Simulation summary

Task: estimate the HSE06 + SOC result for AgIn3P2Te2 in P-4m2, No. 115.
Answer: carrier concentration n = p in the undoped material at 300 K 1.4e+13 cm⁻³, carrier concentration n = p in the undoped material at 600 K 2.3e+16 cm⁻³ and carrier concentration n = p in the undoped material at 900 K 4.1e+17 cm⁻³